First-principles data

When rhombohedral Sc₅SeTe₄ (R3̄m) is calculated with DFT-PBEsol, the lowest Γ-point phonon frequency excluding acoustic modes (imaginary reported as negative) is 61.17 cm^-1. We ran DFT-r2SCAN on NbCo2Fe (P4/mmm) (remark: not the ground state; doubtful: it relaxed to a cell whose proportions differ from the given one's by over 8%) and found that its lowest Γ-point phonon frequency excluding acoustic modes (imaginary reported as negative) is 175.7 cm^-1.